First-principles data

SOGGA predicts that RuNbO4 (space group I41md) (remark: doubtful: it includes the strain energy of another functional's geometry) has a formation enthalpy of -1.95 eV atom⁻¹.

DFT (PBEsol) gives PtPdV6Ge4 (space group Pm) a density of electronic states g(E) within roughly 0.4 eV on either side of the Fermi level of 0.775 states/eV per atom.

DFT (PBEsol) predicts that HfWO<sub>4</sub> (100) (space group P4/nmm, No. 129) (film 7.1 angstroms in thickness) (remark: doubtful: the cells may differ in a second way, such as a distortion that only some of them made, so their differences needn't come from the stated change) has a surface energy of 1.12 J/m².

HSE06 hybrid DFT gives Zr<sub>2</sub>VGe<sub>6</sub> (space group C222, No. 21) a volume of 16.7 Å³ per atom.

r2SCAN+rVV10 gives Cs<sub>2</sub>Pt<sub>2</sub>NiSe<sub>4</sub> (110) (space group Fmmm, No. 69) (film 5.7 angstroms in thickness) a calculated minimum direct band gap of 0.235 eV.

r2SCAN+rVV10 predicts that Nb2V3Al (space group P63/mmc) has a formation enthalpy of -0.16 eV atom⁻¹.

HSE06+D3(BJ) predicts that an isolated sheet of Bi<sub>2</sub>Sb<sub>4</sub>SeTe<sub>8</sub> (space group C2/m, No. 12) (1 ML) has a calculated minimum direct band gap of 1.337 eV and a harmonic mean of the directional hole effective masses of 0.409 m_0.

r2SCAN meta-GGA gives CrAuSe<sub>4</sub> (space group P2/m, No. 10) a lattice parameter a of 5.087 angstrom, a unit-cell parameter b of 3.715 angstrom and a cell parameter along the c axis of 7.200 angstrom.

r2SCAN meta-GGA predicts that silicon on the aluminum site (14-fold site) in ScTiCu<sub>4</sub>Al<sub>2</sub> (space group P4/mmm, No. 123) (on 1 of 8 sublattice sites) has a density of electronic states g(E) within roughly 0.4 eV on either side of the Fermi level of 0.292 states/eV per atom.

HSE06+D3(BJ) gives hafnium on the tin site in TiSnSe<sub>4</sub> (space group P-3m1, No. 164) (on 1 of 8 sublattice sites) a calculated widest band gap in the vicinity of the Fermi level of 0.312 eV and a calculated E<sub>gap</sub> (HOMO-LUMO) of 0.312 eV.

MACE-MPA-0 (machine-learned potential) gives Li<sub>2</sub>Cu<sub>2</sub>TiS<sub>4</sub> (space group I-42m, No. 121) (remark: without LO-TO splitting) a top zone-centre optical mode of 420 1/cm.

vdW-DF3-opt1 gives Hf2FeSi2 (space group C2/m) a density of electronic states g(E) within roughly 0.4 eV on either side of the Fermi level of 0.567 states/eV per atom.

optB88-vdW gives Sc<sub>5</sub>Ru<sub>4</sub>Rh (space group P4/mmm, No. 123) (remark: doubtful: it includes the strain energy of another functional's geometry) a formation enthalpy of -0.73 eV atom⁻¹.

M05-2X gives Cd substituting for In in Y2ScInN4 (space group Pmm2) (1 in 4) a calculated E<sub>gap</sub> (HOMO-LUMO) of 0.000 eV.

r2SCAN+rVV10 gives rhenium on the manganese site in G-phase MnAl<sub>12</sub> (on 1 of 4 sublattice sites) a substitution energy E<sub>sub</sub> of -0.83 eV.

r2SCAN meta-GGA gives Nb3TaC3 (space group Cmcm) a calculated band-gap energy of 0.00 eV.